First-principles data

N4ScTi3 (space group Pm-3m), in the ScAl3N4 lattice by PET-OMat-S (machine-learned potential) -> incompressibility 324 GPa
As2FeLaO6 (space group R3m) by PET-OMat-S (machine-learned potential) -> incompressibility 68 GPa
zinc-blende GaN (space group F-43m) by GFN1-xTB (tight binding) -> incompressibility 97 GPa [experimental value: GaN (hexagonal, P63mc): bulk modulus = 210 GPa (Voigt average of measured single-crystal stiffnesses)]
ZrSe2 (zirconium diselenide) (space group P-3m1) by PBE+D3(BJ) -> incompressibility 34 GPa
C4HfSr (space group C2/m) by PET-OMat-S (machine-learned potential) -> incompressibility 105 GPa
LiNi2Sn (space group Fm-3m) by PBEsol -> incompressibility 126 GPa
Li2RbSb (space group Fm-3m) by PBEsol -> incompressibility 26 GPa
ZnO (zinc oxide) (space group P4_2/mnm) by r²SCAN+rVV10 -> incompressibility 140 GPa [experimental value: ZnO (wurtzite, P63mc): bulk modulus = 144 GPa (single crystal, average computed from measured stiffnesses)]